DFT results

4H-SiC, Mn incorporated on the Si sublattice (Mn_{Si}), 4H polytype, charge -2, spin 5/2, on the hexagonal site of Si, about C3v symmetry, nucleus: C with 4 Si at 1.87 to 1.91 Å, 4.79 Å from the atom with the most spin, mean of 3 alike; DFT-HSE06; A_iso(¹³C) 1.21 MHz; dipolar ¹³C hyperfine coupling constant T (A∥ = a_iso + 2T) 0.22 MHz; spin density integrated over the atom's Voronoi cell 0.004 electrons; s-orbital spin population in the atom's PAW sphere 0.001 electrons; spin-up minus spin-down p occupation in the atom's PAW sphere 0.002 electrons
dissociation of adsorbed CH2CHCHCCH2 into adsorbed CH2CCHCCH2 and H on Mo(111); rev-vdW-DF2 (remark: this method missed its lab check); forward activation barrier from the adsorbed reactant 0.48 eV; transition-state energy relative to the gas-phase reactant -3.16 eV
gas-phase DI channel e⁻ + WH2Cl3 → 2e⁻ + WHCl3⁺ + H; B2GP-PLYP-D3(BJ)//ωB97X-D3(BJ) (remark: not checked against measurements; a structure keeps a stray imaginary mode); thermochemical threshold Eth(0 K) 10.27 eV
Ca-alloyed SrTiO3 perovskite with 5 Ca on the Sr sublattice per 8 formula units, one quasi-random cell, stress-free, space group Pm, pseudocubic axes a ≤ b ≤ c, single domain at 0 K and fixed strain; DFT (LDA) (remark: the same calculation in r2SCAN+rVV10 missed its lab check; the perovskite cell's tilts and polarity may come from its cation order; the cell is polar, so this may be a frozen ferroelectric's response; omits the quantum motion that keeps real SrTiO3 non-polar); a-axis relative permittivity between −1 and +1 MV/cm 156; polarization change ΔP along a under an applied field of 1 MV/cm 13.71 μC/cm2; energy storage density at 1 MV/cm along the a axis 5.91 J/cm³
SiO* on Rh(111); RPBE//rev-vdW-DF2 (remark: the same calculation in rev-vdW-DF2 missed its lab check on binding energies); free energy of adsorption with harmonic vibrational contributions at 200 °C and 10 Pa -1.31 eV; free energy of adsorption with harmonic vibrational contributions at 300 °C and 10 Pa -1.08 eV; free energy of adsorption with harmonic vibrational contributions at 400 °C and 10 Pa -0.85 eV
clean Si(001)-2×1, strained by +3.0% in its plane, reaction Te (adatom) + Si (top layer) → Te (top layer) + Si (adatom) (an adatom's exchange into the top layer), 2.51 nm² cell; transition-state theory on RPBE//r2SCAN+rVV10 (remark: not checked against measurements; a bare dimer is flat rather than buckled in some state; its electronic state is in doubt; on this stretched face a flat dimer may be lower); log10(k/s⁻¹) from the start of the reaction path at 400 °C 2.6; log10(k/s⁻¹) from the start of the reaction path at 600 °C 5.0; log10(k/s⁻¹) from the start of the reaction path at 800 °C 6.5; log10(k/s⁻¹) from the start of the reaction path at 1000 °C 7.5
amorphous Zn2SiO4, reaction Si-O + H2O → Si-OH + H-O of one molecule with one Si-O bond, at one 1.62 Å bond picked for a low transition state, with the attacked Si bonded to 4 O, and the leaving O to 1 Si and 2 Zn at angles of 95° and 142° to the bond; transition-state theory on r2SCAN+rVV10 (remark: not checked against measurements; a learned potential made the glass; other bonds change too; may be several orders of magnitude too high; the search is unsure in glasses with a metal; rough, as the saddle's unstable mode wasn't resolved; the attacked bond doesn't fully break; includes a lasting rearrangement of the glass; no tunnelling or back reaction); log10 of the number of reactions per bond per second at 25 °C when equilibrated with the gas at 1 bar 2.0
stepwise complex formation reaction [BiCl(H2O)7]²⁺ + Cl⁻ ⇌ [BiCl2(H2O)6]⁺ + H2O in aqueous medium; r2SCAN-D4/SMD//B3LYP-D4 with 12 explicit outer waters (remark: the same calculation in ωB97M-V/SMD missed its lab check; the method's mean absolute error on like measurements is 1.9 log units); log10 K_assoc at T = 25 °C -0.6
hexagonal Hf5CuSb3 [P63/mcm]; DFT-r2SCAN; cell parameter a 8.530 Å; unit-cell parameter c 5.728 Å [experimental value: a = 8.476, c = 5.724 Å (Hf5Sn3Cu type)]
tetragonal SrTiO3 [I4/mcm], W incorporated on the Ti sublattice (W_{Ti}), charge +2, atom: O with 1 W at 1.91 Å, 1 Ti at 2.08 Å and 4 Sr at 2.72 to 2.92 Å, 1.9 Å from the defect; r2SCAN ΔSCF (remark: such values missed their lab check); O 1s core-level shift relative to the same site in the perfect crystal 0.69 eV; O 1s core-level binding energy shift relative to the average over O sites in the perfect crystal 0.69 eV; initial-state component of the oxygen 1s XPS chemical shift, referenced to the same crystallographic site in the defect-free host 0.65 eV; final-state contribution to the O 1s core-level shift relative to the same site in the perfect crystal 0.04 eV
dissociative electron capture by gaseous GaClBr to give GaBr⁻ and atomic chlorine; PBE0-D3(BJ)//ωB97X-D3(BJ) (remark: not checked against measurements); thermochemical threshold Eth(0 K) 1.78 eV
amorphous SiO2 with one added Cu atom, q = +1, mean over supercells; DFT-r2SCAN (remark: a learned potential made the glass); q_Bader(Cu) at the starting point of migration 0.74 e; M_tot (initial state of migration) 0 μB; first-neighbor distance of Cu at the starting point of the migration path 1.91 Å; network deformation energy of the glass in the initial configuration of the diffusion hop 0.55 eV
3C-SiC (space group F-43m) with 1.56% of the C atoms replaced by As (7.6×10²⁰ cm⁻³), neutral dopants arranged periodically, fixed undoped r2SCAN cell, without spin-orbit interaction; LAK on r2SCAN geometries (remark: not checked against measurements); doping-induced shift of the lowest level of the split conduction band edge -0.273 eV; spectral weight carried by the lowest level arising from the conduction-band-edge splitting 32 %; shift with doping of the next-to-lowest level of the split conduction band minimum (CBM) 0.000 eV; unfolded spectral weight of the second-lowest component of the split conduction band minimum 66 %
hexagonal Nb5N6 [P63/mcm], relaxed using the r2SCAN functional; r2SCAN with spin–orbit coupling; Fermi velocity averaged over the Fermi surface 2.88 ×10⁵ m/s
HfO2 (Pca2₁) doped with Ce at 6.25% of the cation sublattice, (001) film with εxx = εyy = 0% in the film plane, one quasirandom Hf30Ce2O64 supercell, monodomain, index 1 for the long axis, index 3 for the polarization direction relative to fluorite; r2SCAN+rVV10 (remark: not checked against measurements); d33,f (clamped film, out-of-plane) -3.77 pm/V
the reactant complex of the gas-phase reaction HCl + SiH(NH2)3 → H2 + SiCl(NH2)3, singlet; second reactant: a molecular model of a hydride on nitride; surface modeled: silicon nitride; r2SCAN-D4//ωB97X-D3(BJ) (remark: not checked against measurements); H − H(separated reactants) at 298 K -39.9 kJ/mol
H-terminated Si(110), reaction SnCl2(g) + H* → SnHCl2* (insertion in a surface bond) at a surface Si atom, in-plane supercell area of 1.25 nm²; transition-state theory on HSE06-D3(BJ)//r2SCAN+rVV10 (remark: not checked against measurements); log10 of the rate constant (s⁻¹) for reaction from the adsorbed state at 800 °C 4.8; log10 of the rate constant (s⁻¹) for reaction from the adsorbed state at 1000 °C 6.0
near-interfacial V_Si center in a Si4O5N2-on-Si(001) stack, 5.0 Å into the Si from interface 2, Si coordination 4; DFT-r2SCAN (remark: one site in one model; the defect moves or rebonds away from this site; a nearby site is lower; a lower state of another sort isn't counted; the carrier is trapped on other atoms nearby; the same calculation in HSE06 missed its lab check); effective correlation energy U_eff at charge state -1 0.94 eV
reaction HfH2Cl2(g) + e⁻ → HfHCl2(g) + H⁻(g); ωB97M-V//ωB97X-D3(BJ) (remark: not checked against measurements); thermochemical threshold Eth(0 K) 2.56 eV
amorphous InGaZnO4 with a low mass density of 5.53 g cm⁻³, O atom (bonded to 1 In, 1 Ga and 2 Zn; 3.79 Å from the defect) at interstitial H (charge -1; as a hydroxyl; nearest metals Ga at 2.3 Å, Zn at 2.4 Å, Zn at 2.7 Å, Ga at 2.8 Å and In at 2.9 Å); DFT-r2SCAN (remark: not checked against measurements; a learned potential made the glass; metals trap two of the electrons, and in HSE06 such forms are almost never as stable as charge +1; without the cell's charged background, about 0.2 eV higher per unit of positive charge; with the core hole its sign may differ); initial-state contribution to the O 1s binding energy shift from the average over O atoms in the defect-free film 0.19 eV; initial-state chemical shift of the O 1s XPS binding energy from the same atom's defect-free value 0.11 eV
isolated Al adatom on clean, distorted cubic TaN(100); rev-vdW-DF2 (remark: a soft, vacancy-free slab, unlike the real crystal); minimum adatom–N distance at the TS of the lowest-barrier hop 2.34 Å; hTS of the easiest hop (zero at the clean surface's outermost atom) 1.66 Å; net Bader charge at the saddle point of the lowest-energy hopping path 0.50 e; size of the adatom's Hirshfeld spin moment at the activated state of the easiest hop 0.00 μB
(111) face of TiN with a full O adlayer, one-third H-capped, occupying the positions of the missing next N layer, N atom (bonded to 3 Ti of the surface) of adsorbed atomic N, 1.08 nm⁻² coverage; r2SCAN ΔSCF on r2SCAN+rVV10 geometries (remark: its lab check passed, but had no case like this; an idealized termination; a bond of the surface opens); N 1s BE (vs. EF, one-point calibration to experiment) 396.00 eV; N 1s core-level shift with respect to the substrate line -1.22 eV; N 1s core-level shift excluding final-state screening, relative to the same line of the substrate -1.28 eV; relaxation contribution to the N 1s chemical shift with respect to the substrate peak 0.06 eV
free-standing (010) slab of antipolar orthorhombic (Pbca) HfO2 with 6 cation layers, 10.0 × 5.2 × 5.0 Å cell setting, -3% equibiaxial strain, adsorbate-free; one-shot HSE06 on r2SCAN+rVV10 orbitals and geometries (remark: not checked against measurements; the k-mesh can miss a band edge); E_vac − E_VBM averaged over both surfaces 8.73 eV; electron affinity referenced to the mean vacuum level of the two surfaces 3.08 eV; calculated energy gap (counting any surface states) 5.65 eV
near-interfacial V_O in an amorphous Al2O3/In3GaZn2O8 bilayer, both layers amorphous, 1.3 Å into the amorphous In3GaZn2O8 from interface 1, total charge 0, reaction: the O vacancy + H2 → 2 H on its cations; RPBE (remark: one path at one site in one model; not checked against measurements); forward energy barrier 0.67 eV; Ea,rev 1.03 eV; ΔE = E_final − E_initial -0.37 eV